Computed values

titanium-doped Hf<sub>0.5</sub>Zr<sub>0.5</sub>O<sub>2</sub> in the polar Pca2_1 phase, Ti on 6.25% of cation sites, (111)-oriented film at +1% biaxial strain, single Hf<sub>15</sub>Zr<sub>15</sub>Ti<sub>2</sub>O<sub>64</sub> special quasirandom structure; r2SCAN+rVV10; average AIM (Bader) charge of Ti 2.36 e; average AIM (Bader) charge of Hf 2.73 e; average AIM (Bader) charge of Zr 2.69 e; average AIM (Bader) charge of O -1.35 e